Hg0.6875Cd0.3125S0.5Te0.5/MgTe interface, (001) orientation, at the in-plane lattice constant of Zn0.25Mg0.75Te
functional: HSE06 + spin-orbit coupling
electron barrier from the first layer into the second: 2.23 eV
hole barrier from the first layer into the second: 0.565 eV
computed first layer's gap: 0.226 eV
computed second layer's gap: 3.02 eV

InP/In0.875Ga0.125As0.5625P0.4375 interface, (001) orientation, at the in-plane lattice constant of InP
functional: HSE06 + spin-orbit coupling
electron barrier from the first layer into the second: -0.254 eV
hole barrier from the first layer into the second: -0.322 eV
computed first layer's gap: 1.38 eV
computed second layer's gap: 0.808 eV

In0.0625Al0.0625Ga0.875Sb/Al0.4375Ga0.5625Sb on GaSb(001)
functional: HSE06 + spin-orbit coupling
electron barrier from the first layer into the second: 0.352 eV
hole barrier from the first layer into the second: 0.185 eV
computed first layer's gap: 0.583 eV
computed second layer's gap: 1.12 eV

ZnO/Mg0.125Cd0.125Zn0.75O interface, (0001) orientation, at the in-plane lattice constant of ZnO
functional: HSE06 + spin-orbit coupling
electron barrier from the first layer into the second: -0.155 eV
computed first layer's gap: 2.47 eV
computed second layer's gap: 2.40 eV

GaN/In0.0625Al0.5625Ga0.375N on GaN(10−10)
functional: HSE06 + spin-orbit coupling
electron barrier from the first layer into the second: 0.371 eV
computed first layer's gap: 3.22 eV
computed second layer's gap: 3.81 eV

CdSe/Zn0.1875Cd0.625Mg0.1875Se interface, (001) orientation, at the in-plane lattice constant of Zn0.125Cd0.875Se
functional: HSE06 + spin-orbit coupling
electron barrier from the first layer into the second: 0.299 eV
hole barrier from the first layer into the second: 0.143 eV
computed first layer's gap: 1.37 eV
computed second layer's gap: 1.82 eV

Ga0.375Al0.625As/In0.1875Al0.8125As0.25P0.75 interface, (110) orientation, at the in-plane lattice constant of AlAs
functional: HSE06 + spin-orbit coupling
electron barrier from the first layer into the second: -0.301 eV
hole barrier from the first layer into the second: 0.395 eV
computed first layer's gap: 1.97 eV
computed second layer's gap: 2.06 eV

In0.5625Al0.25Ga0.1875As/Al0.4375In0.5625As interface, (001) orientation, at the in-plane lattice constant of InP
functional: HSE06 + spin-orbit coupling
electron barrier from the first layer into the second: 0.217 eV
hole barrier from the first layer into the second: 0.0950 eV
computed first layer's gap: 0.981 eV
computed second layer's gap: 1.29 eV

GaSb0.375As0.625/AlSb0.75As0.25 interface, (110) orientation, at the in-plane lattice constant of GaSb0.375As0.625
functional: HSE06 + spin-orbit coupling
electron barrier from the first layer into the second: 0.0310 eV
hole barrier from the first layer into the second: 0.0110 eV
computed first layer's gap: 0.757 eV
computed second layer's gap: 0.799 eV

GaP0.5Sb0.5/Zn0.125Mg0.875S on GaAs(110)
functional: HSE06 + spin-orbit coupling
remark: this method failed a lab check: barrier for electrons
electron barrier from the first layer into the second: 0.322 eV

GaAs/GaP0.8125As0.1875 interface, (001) orientation, at the in-plane lattice constant of GaAs
functional: HSE06 + spin-orbit coupling
electron barrier from the first layer into the second: 0.115 eV
hole barrier from the first layer into the second: 0.214 eV
computed first layer's gap: 1.30 eV
computed second layer's gap: 1.63 eV

Ga0.3125Al0.6875Sb/Ga0.5In0.5As interface, (001) orientation, at the in-plane lattice constant of In0.75Al0.25As
functional: HSE06 + spin-orbit coupling
electron barrier from the first layer into the second: -1.04 eV
hole barrier from the first layer into the second: 0.375 eV
computed first layer's gap: 1.13 eV
computed second layer's gap: 0.459 eV

LaAlO3/LaY0.25Al0.75O3 interface, (001) orientation, at the in-plane lattice constant of LaAlO3
functional: a dielectric-dependent hybrid + spin-orbit coupling
remark: this method failed a lab check: barrier for electrons
electron barrier from the first layer into the second: 0.352 eV

Cd0.6875Zn0.3125Se/Cd0.4375Mg0.5625S0.4375Se0.5625 interface, (001) orientation, at the in-plane lattice constant of InP
functional: HSE06 + spin-orbit coupling
electron barrier from the first layer into the second: 0.484 eV
hole barrier from the first layer into the second: 0.694 eV
computed first layer's gap: 1.56 eV
computed second layer's gap: 2.73 eV

Ga0.0625In0.9375As/Ga0.875In0.125Sb interface, (001) orientation, at the in-plane lattice constant of InAs
functional: HSE06 + spin-orbit coupling
electron barrier from the first layer into the second: 0.829 eV
hole barrier from the first layer into the second: -0.638 eV
computed first layer's gap: 0.277 eV
computed second layer's gap: 0.468 eV

GaAs/Ga0.75Al0.25As interface, (110) orientation, at the in-plane lattice constant of GaAs
functional: HSE06 + spin-orbit coupling
electron barrier from the first layer into the second: 0.177 eV
hole barrier from the first layer into the second: 0.143 eV
computed first layer's gap: 1.30 eV
computed second layer's gap: 1.62 eV
measured: the interface of GaAs with Al0.25Ga0.75As: conduction band offset = 0.2 eV (in size, approximate composition), valence band offset = 0.1 eV (in size, approximate composition)

Ge/Ge0.71875Si0.28125 interface, (110) orientation, at the in-plane lattice constant of Si
functional: HSE06 + spin-orbit coupling
electron barrier from the first layer into the second: -0.0221 eV
hole barrier from the first layer into the second: 0.318 eV
computed first layer's gap: 0.173 eV
computed second layer's gap: 0.469 eV

Ga0.5In0.5P/In0.25Al0.625Ga0.125As0.75P0.25 interface, (001) orientation, at the in-plane lattice constant of GaAs
functional: HSE06 + spin-orbit coupling
electron barrier from the first layer into the second: 0.0575 eV
hole barrier from the first layer into the second: -0.104 eV
computed first layer's gap: 1.94 eV
computed second layer's gap: 1.89 eV

Cd0.6875Hg0.3125Se/Cd0.25Zn0.75Se interface, (001) orientation, at the in-plane lattice constant of InP
functional: HSE06 + spin-orbit coupling
electron barrier from the first layer into the second: 0.901 eV
hole barrier from the first layer into the second: 0.237 eV
computed first layer's gap: 0.726 eV
computed second layer's gap: 1.86 eV

KNbO3/Na0.5K0.5SbO3 interface, (001) orientation, at the in-plane lattice constant of KNbO3
functional: a dielectric-dependent hybrid + spin-orbit coupling
remark: this method failed a lab check: barrier for electrons
electron barrier from the first layer into the second: -1.40 eV

ZnTe0.625S0.375/InP interface, (110) orientation, at the in-plane lattice constant of InP
functional: HSE06 + spin-orbit coupling
remark: this method failed a lab check: barrier for electrons
electron barrier from the first layer into the second: -0.524 eV

In0.25Al0.6875Ga0.0625As/Al0.0625Ga0.9375As0.625P0.375 interface, (001) orientation, at the in-plane lattice constant of GaAs
functional: HSE06 + spin-orbit coupling
electron barrier from the first layer into the second: 0.0218 eV
hole barrier from the first layer into the second: -0.145 eV
computed first layer's gap: 1.79 eV
computed second layer's gap: 1.67 eV

Ga0.75Al0.25As/Al0.1875Ga0.8125As0.75P0.25 interface, (001) orientation, at the in-plane lattice constant of GaAs
functional: HSE06 + spin-orbit coupling
electron barrier from the first layer into the second: 0.0721 eV
hole barrier from the first layer into the second: 0.0359 eV
computed first layer's gap: 1.62 eV
computed second layer's gap: 1.73 eV

β-AlGa0.75In0.25O3/β-Ga2O3 interface, (001) orientation, at the in-plane lattice constant of β-AlGa0.75In0.25O3
functional: a dielectric-dependent hybrid + spin-orbit coupling
electron barrier from the first layer into the second: -0.517 eV
computed first layer's gap: 5.75 eV
computed second layer's gap: 5.10 eV